Computed values

| crystal | case | theory | remark | result |
|---|---|---|---|---|
| thermal Ru ALD (Ru(acac)2(CO)2 + Zn(C2H5)2) on Ru(0001) | doses: 10 Pa for 2 s then 100 Pa for 10 s, with 5 s purges, acac: acetylacetonate | a mean-field microkinetic model on r2SCAN+rVV10//rev-vdW-DF2 (worse than guessing on published processes) | this model missed its lab check; the model has no sink for the precursor's carbon, so any that stays limits growth; the cycles deposit an excess of the co-reactant's metal, with solid C favoured; the co-reactant alone keeps depositing its own metal | net Ru growth per cycle (100 °C) 0.00 atoms/nm² |
| thermal ALD of RuSi on Ru/Si-terminated CsCl-type RuSi(110) from Ru(C6H6)(chd), then SiH3N(CH3)2 | doses: 10 Pa for 2 s then 100 Pa for 10 s, with 5 s purges, chd: 1,3-cyclohexadiene | a mean-field microkinetic model on optB88-vdW//rev-vdW-DF2 (worse than guessing on published processes) | this model missed its lab check; growth from the precursor alone may be false; the model has no sink for the precursor's carbon, so any that stays limits growth; no growth of RuSi, with solid C favoured; that may be false, as this functional puts deposition too far uphill | net Ru growth per cycle (100 °C) 0.00 atoms/nm²; net Si growth per cycle (100 °C) 0.00 atoms/nm²; net Ru growth per cycle (200 °C) 0.00 atoms/nm²; net Si growth per cycle (200 °C) 0.00 atoms/nm² |